Simulation summary

At the HSE06 level, Ca₃Sr₂BaO₆ (C2) shows an average nearest-neighbor distance at the 4-coordinate Ca site of 2.242 Å.